First-principles data

olivine magnesium orthogermanate(100) surface, Mg-terminated, with 2 O beneath
functional: DFT (r2SCAN)
surface energy: 1.15 J/m^2

Rb2LiLa(BO3)2(10-2) surface (P2_1/c), Li-terminated, with O beneath
functional: DFT (r2SCAN)
surface energy: 0.56 J/m^2

BaCa2(CO3)2F2 (Cmcm), (110) surface, ending in half a plane of Ba over 2 O
functional: DFT (r2SCAN)
surface energy: 0.54 J/m^2

α-magnesium hydride(101) surface, H-terminated, with Mg beneath
functional: DFT (r2SCAN)
surface energy: 0.68 J/m^2

BaIrGe3(100) surface (I4mm), BaIrGe3-terminated, with BaIrGe3 beneath
functional: DFT (r2SCAN)
surface energy: 0.86 J/m^2

Zr4GeP(100) surface (P4/mcc), terminated by half a layer of P, with Zr beneath
functional: DFT (r2SCAN)
surface energy: 2.13 J/m^2

β-gold monoselenide(100) surface (C2/m), Se-terminated, with 2 Au beneath
functional: r²SCAN+rVV10
surface energy: 0.25 J/m^2

BaScPd2Ga2(10-10) surface (P-3m1), PdGa-terminated, with BaSc beneath
functional: DFT (r2SCAN)
surface energy: 1.18 J/m^2

A15 vanadium-gallium(110) surface, terminated by half a layer of Ga, with 2 V beneath
functional: DFT (r2SCAN)
surface energy: 2.46 J/m^2

Ba5Se4S(105) surface (Immm), Ba5Se4S-terminated, with Ba5Se4S beneath
functional: r²SCAN+rVV10
surface energy: 0.44 J/m^2

C2H4O6P2Sn2(001) surface (P2_1/c), Sn-terminated, with O, HO, H, P, C, O and Sn beneath
functional: r²SCAN+rVV10
surface energy: 0.86 J/m^2

SnV4O12(001) surface (C2), O-terminated, with half a layer of V and O beneath
functional: DFT (r2SCAN)
surface energy: 0.64 J/m^2

hcp yttrium trihydride(10-10) surface (P6_3cm), H-terminated, with YH, H and YH3 beneath
functional: DFT (r2SCAN)
surface energy: 1.14 J/m^2

Rb2Mo3O9(SeO3) (P6_3), (10-10) surface plane, terminated by O (out of MoO4), with half a layer of Se, O, MoO3 (out of MoO4) and MoO2 beneath
functional: DFT (r2SCAN)
surface energy: 0.31 J/m^2

Bi3ScS6(14-50) surface (R-3), terminated by 3 S, with Bi2S beneath
functional: r²SCAN+rVV10
surface energy: 0.59 J/m^2

MnCo2Ga3 (P4/mmm), (103) surface, ending in MnCoGa2 over CoGa
functional: DFT (r2SCAN)
surface energy: 1.35 J/m^2

CaZn2P2 (P-3m1), (10-12) surface, ending in P over Zn
functional: DFT (r2SCAN)
surface energy: 0.76 J/m^2

Ca6In2O(111) surface (Fm-3m), Ca3In-terminated, with O beneath
functional: DFT (r2SCAN)
surface energy: 0.71 J/m^2

Pd5Al3(201) surface (Pbam), PdAl-terminated, with Pd beneath
functional: DFT (r2SCAN)
surface energy: 1.51 J/m^2

RbMnF4·H2O(10-1) surface (C2/c), H-terminated, with HO beneath
functional: r²SCAN+U
surface energy: 0.17 J/m^2

FeNi2(100) surface (C2/m), FeNi-terminated, with 2 Ni beneath
functional: DFT (r2SCAN)
surface energy: 2.39 J/m^2

YbPd2Si2(103) surface (I4/mmm), Pd-terminated, with Si beneath
functional: DFT (r2SCAN)
surface energy: 1.26 J/m^2

NiTi3S6 (R-3), (10-10) surface, ending in NiTi3S6 over NiTi3S6
functional: DFT (r2SCAN)
surface energy: 0.75 J/m^2

CoB2O4 (cobalt metaborate) (C2/c), (100) surface plane, B-terminated, with 2 O beneath
functional: r²SCAN+U
surface energy: 0.42 J/m^2